Calculated properties

According to SOGGA, Sc7In (space group Fm-3m, no. 225) has a DOS near EF (about ±0.2 eV) of 1.402 states/eV per atom. According to DFT (r2SCAN), VFeRhPt (space group Pmmm) (-0.5% uniaxial strain along [001]) (remark: doubtful) has a DOS near EF (about ±0.2 eV) of 0.503 states/eV per atom, an average Fermi velocity of 3.964 10⁵ m/s, a spin polarization near the Fermi level of -74.69 %, a maximum spin magnetic moment on a single atom of 3.138 Bohr magnetons, a strain energy Es of 0.202 meV per atom and a σ_uniaxial (tensile > 0) of -1.049 GPa. At the vdW-DF2 level, Rh2ZnAl (space group P4/mmm, no. 123) shows a DOS near EF (about ±0.2 eV) of 0.319 states/eV per atom and an average Fermi velocity of 6.478 10⁵ m/s. According to DFT (r2SCAN), RuAg4 (space group R-3m) has a DOS near EF (about ±0.2 eV) of 0.497 states/eV per atom, a spin polarization near the Fermi level of -31.78 % and a maximum spin magnetic moment on a single atom of 1.388 Bohr magnetons. According to MS1, BaAg2P2 (space group I4/mmm, no. 139) (at the lattice parameters of BaCu2P2) has a DOS near EF (about ±0.2 eV) of 0.460 states/eV per atom. According to rev-vdW-DF2, ThCr2Si2-type SrRh2As2 has a DOS near EF (about ±0.2 eV) of 0.673 states/eV per atom. According to r²SCAN+SOC, TiInSb (space group P4/nmm, no. 129) has a DOS near EF (about ±0.2 eV) of 0.830 states/eV per atom. At the r²SCAN+SOC level, TaZr2 (space group I4/mmm, no. 139) shows a DOS near EF (about ±0.2 eV) of 1.366 states/eV per atom. According to DFT (r2SCAN), AgPdSn (space group Amm2, no. 38) (at the lattice parameters of AgInSn) has a DOS near EF (about ±0.2 eV) of 0.375 states/eV per atom, an average Fermi velocity of 7.863 10⁵ m/s, a Drude plasma energy ħω_p averaged over directions of 5.829 eV and a product of resistivity and electron mean free path, averaged over directions of 13.57 10⁻¹⁶ Ω m². According to hybrid DFT (HSE06), AuAlF6 (space group R-3, no. 148) (remark: doubtful: a missing or small moment may come from starting with too little spin, or none) has a DOS near EF (about ±0.2 eV) of 0.869 states/eV per atom. At the hybrid DFT (HSE06) level, Ti3TaGa2N2 (space group P3m1, no. 156) shows a DOS near EF (about ±0.2 eV) of 0.344 states/eV per atom, a shear modulus (VRH average) of 118.4 GPa, an E_VRH of 294.1 GPa, an elastic stiffness coefficient c11 of 334.8 GPa, an elastic stiffness coefficient c12 of 113.9 GPa and an elastic stiffness coefficient c13 of 120.2 GPa. According to BEEF-vdW, Zr2Al (space group I4/mmm, no. 139) has a DOS near EF (about ±0.2 eV) of 0.862 states/eV per atom, an average Fermi velocity of 3.591 10⁵ m/s, a Drude plasma energy ħω_p averaged over directions of 4.458 eV, an in-plane Drude plasma frequency of 4.801 eV, an ωp ∥ c of 3.680 eV and a product of resistivity and electron mean free path, averaged over directions of 11.15 10⁻¹⁶ Ω m². At the r²SCAN+rVV10 level, ZrIr2SSe5 (space group Cm, no. 8) (under 1.5 GPa pressure) shows a DOS near EF (about ±0.2 eV) of 0.470 states/eV per atom. At the DFT-PBEsol level, PdNiP (space group P-62m, no. 189) shows a DOS near EF (about ±0.2 eV) of 0.630 states/eV per atom. According to rSCAN, Nb2MoZn (space group P4/mmm, no. 123) ([110] axis strained uniaxially by -0.75%) has a DOS near EF (about ±0.2 eV) of 0.463 states/eV per atom. According to r²SCAN+rVV10, Ta4CoSi (space group I422) (+1.6% uniaxial strain along [110]) has a DOS near EF (about ±0.2 eV) of 0.865 states/eV per atom, a strain energy Es of 3.978 meV per atom and a σ_uniaxial (tensile > 0) of 4.975 GPa. According to r²SCAN+SOC, Hf5AlN4 (space group I4/m) (at 6 GPa) has a DOS near EF (about ±0.2 eV) of 0.291 states/eV per atom. At the DFT (r2SCAN) level, Sc4BiSb3 (space group Cmmm, no. 65) shows a DOS near EF (about ±0.2 eV) of 0.146 states/eV per atom. At the DFT (r2SCAN) level, PtTe2 (space group P-3m1) (-2.4% biaxial strain in the (0001) plane) shows a DOS near EF (about ±0.2 eV) of 0.318 states/eV per atom and a strain energy Es of 13.60 meV per atom. At the HSEsol+SOC level, Ta3Mo2Rh (space group P4/mmm, no. 123) shows a DOS near EF (about ±0.2 eV) of 0.442 states/eV per atom. According to DFT (LDA), Nb2CrMn (space group Fm-3m) (+2% uniaxial strain along [001]) has a DOS near EF (about ±0.2 eV) of 0.796 states/eV per atom, an average Fermi velocity of 4.015 10⁵ m/s, a strain energy Es of 6.101 meV per atom and a σ_uniaxial (tensile > 0) of 7.093 GPa. According to DFT (r2SCAN), Rb2AuBr3Cl (space group Amm2, no. 38) has a DOS near EF (about ±0.2 eV) of 0.475 states/eV per atom. According to AM05, Ti2InN (space group R3m, no. 160) has a DOS near EF (about ±0.2 eV) of 0.570 states/eV per atom, an average Fermi velocity of 2.647 10⁵ m/s and a ΔE (vs. P63/mmc phase) of 23.24 meV per atom. At the DFT (r2SCAN) level, ordered In0.5Ga0.5As0.5Sb0.5 (space group P4mm, no. 99) (ε_biax = +1.5% in the (001) plane) shows a DOS near EF (about ±0.2 eV) of 0.349 states/eV per atom, an average Fermi velocity of 8.311 10⁵ m/s, a Drude plasma energy ħω_p averaged over directions of 5.292 eV, an in-plane Drude plasma frequency of 6.322 eV, an ωp ∥ c of 2.024 eV and a product of resistivity and electron mean free path, averaged over directions of 16.74 10⁻¹⁶ Ω m².